DFT results

- rubidium actinium telluride RbAcTe$_{2}$ in Fm-3m: r2SCAN+rVV10 magnetic moment 0.00 μB/atom
- MnGa(AsO$_{4}$)$_{2}$ in C2: HSE06 atomic volume 15.4 Å3/atom
- copper cobalt oxide Cu$_{2}$Co$_{3}$O$_{5}$ in Pc: r2SCAN+U ΔE$_{f}$ -1.05 eV per atom
- rubidium iron molybdate in P-3: r2SCAN+U density ρ 3.72 g cm⁻³, formation energy ΔE$_{cp}$ relative to the most competing phases -10 meV/atom
- lanthanum palladium silicide LaPd$_{6}$Si$_{3}$ in Pnma: r²SCAN ΔE$_{f}$ -0.68 eV per atom
- copper manganese oxide CuMnO$_{2}$ in C2/c: a test of r2SCAN+U's magnetic order (no splitting calculated) (remark: not an altermagnet) HSE06 mean altermagnetic band splitting 0.000 eV
- GaP$_{3}$N$_{6}$ in Pna2$_{1}$: r2SCAN+rVV10 atomic volume 11.0 Å3/atom
- silver(II) fluoride in P4$_{1}$2$_{1}$2: HSE06 HSE06 mean altermagnetic band splitting 0.082 eV
- ordered NiSb$_{0.5}$P$_{0.5}$ in P2$_{1}$2$_{1}$2$_{1}$: r2SCAN+rVV10 ΔE$_{f}$ -0.28 eV per atom
- cuprous ferrite in R3c: r2SCAN+U, by a search for non-collinear orders total magnetic moment allowing for noncollinear order 0.00 μB per formula unit
- MnCo intermetallic in Imma, (011) face: r²SCAN specific surface energy 2.00 J m-2
- SbAs in C2/m: r2SCAN+rVV10 ΔE$_{f}$ 0.02 eV per atom